a-InGaZnO4 cooled at a rate of 270 × 10¹² K/s, Ga atom (bonded to 4 O; 3.87 Å from the defect) at an O vacancy holding one H (charge -1; as H on metal; the missing O was bonded to 1 In, 1 Ga and 2 Zn; nearest metals Ga at 1.9 Å, In at 2.2 Å, Zn at 2.2 Å, Zn at 2.7 Å and Zn at 3.6 Å) by HSE06 on r²SCAN geometries (remark: such values missed their lab check; a learned potential made the glass; it may ionize in a larger cell; metals trap two of the electrons, and in HSE06 such forms are almost never as stable as charge +1) -> ⁷¹Ga quadrupole coupling C_Q (eQV_zz/h) 20.9 MHz